Computed values

We ran DFT (r2SCAN) on the (011) CuIrSiS4 surface in Imma (top layer half a plane of Ir, then Cu) and found that its outward relaxation of surface Ir atoms relative to the slab center is -0.17 Å.
When the (0001) ZrSe2 surface in R-3m (top layer Se, then Zr) is calculated with r2SCAN+rVV10, the outward relaxation of surface Se atoms relative to the slab center is 0.00 Å.
We ran r2SCAN+rVV10 on the (10-2) MoSbOF9 surface in P21/c (top layer F, then F) and found that its outward relaxation of surface F atoms relative to the slab center is 0.01 Å.
We ran DFT (r2SCAN) on the (111) Na3NiH5 surface in Cmcm (top layer Na, then Na) and found that its outward relaxation of surface Na atoms relative to the slab center is -0.82 Å.
We ran DFT (r2SCAN) on the (10-14) Er2NiAs2 surface in P63/mmc (top layer As, then Er) and found that its outward relaxation of surface As atoms relative to the slab center is -0.11 Å.
We ran DFT (r2SCAN) on the (11-20) Sc3Rh4Zn surface in R-3m (top layer Sc3Rh4Zn, then Sc3Rh4Zn) and found that its outward relaxation of surface Sc atoms relative to the slab center is 0.04 Å, its outward relaxation of surface Rh atoms relative to the slab center is -0.14 Å and its outward relaxation of surface Zn atoms relative to the slab center is -0.01 Å.
When the (110) Sr3WO6 surface in C2/m (top layer half a plane of Sr, then O) is calculated with DFT (r2SCAN), the outward relaxation of surface Sr atoms relative to the slab center is -0.35 Å.
When the (10-11) Y10Ga3Sb3 surface in P-62m (top layer half a plane of YGa, then YSb) is calculated with DFT (r2SCAN), the outward relaxation of surface Y atoms relative to the slab center is -0.41 Å and the outward relaxation of surface Ga atoms relative to the slab center is -0.25 Å.
When the (010) surface of Y3Zn3Al2 in Cmcm (ending in 2 Y over 2 Zn) is calculated with DFT (r2SCAN), the outward relaxation of surface Y atoms relative to the slab center is -0.21 Å.
When the (11-20) CsScCl3 surface in P63/mmc (top layer half a plane of Cl, then CsScCl) is calculated with r2SCAN+rVV10, the outward relaxation of surface Cl atoms relative to the slab center is -0.07 Å.
When the (010) CrP3O9 surface in P21/c (top layer O, then PO) is calculated with r2SCAN+U, the outward relaxation of surface O atoms relative to the slab center is 0.12 Å.
When the (010) double perovskite Sr2CaTeO6 surface (top layer O, then O and SrO) is calculated with DFT (r2SCAN), the outward relaxation of surface O atoms relative to the slab center is -0.34 Å.
When the (101) ErPdSn surface in Pnma (top layer Er2PdSn, then PdSn) is calculated with DFT (r2SCAN), the outward relaxation of surface Pd atoms relative to the slab center is -0.39 Å and the outward relaxation of surface Sn atoms relative to the slab center is 0.07 Å.
We ran r2SCAN+U on the (1-10) Sr2Ni(SeO3)3 surface in P-1 (top layer O, then SeO) and found that its outward relaxation of surface O atoms relative to the slab center is -0.39 Å.
When the (001) surface of CsUVO6 in P21/c (ending in O over O and U) is calculated with DFT (r2SCAN), the outward relaxation of surface O atoms relative to the slab center is -0.09 Å.
We ran r2SCAN+rVV10 on the (10-10) La3CuSnSe7 surface in P63 (top layer half a plane of Cu, then Se) and found that its outward relaxation of surface Cu atoms relative to the slab center is -0.91 Å.